Calculations on a surface Si atom (bonded to O and 3 Si; 1.5 Å below the surface's top heavy atom; one of 4 alike) of OH/H-terminated Si(100)-(2×1) (one of each per dimer, all OH on the same side of the dimer row) with PBEsol ΔSCF on r2SCAN+rVV10 geometries yield a Si 2p3/2 CEBE (vs. vacuum, calibrated to one measured line) of 104.59 eV and a XPS chemical shift of Si 2p3/2 from the substrate component of 0.88 eV.